| formula | symmetry | functional | remark | directionally averaged hole effective mass (harmonic mean) [m0] |
|---|---|---|---|---|
| orthorhombic PInO3 | #36 | r²SCAN | doubtful | 2.227 |
| orthorhombic K4SiGeSb4 | #23 | LDA | doubtful: the gap is so narrow that the bands may be inverted | 0.398 |
| Sr2TiPbO6 | Fm-3m | LDA | - | 1.054 |
| rhombohedral Mg6HgSe3Te4 | #160 | LDA | - | 0.240 |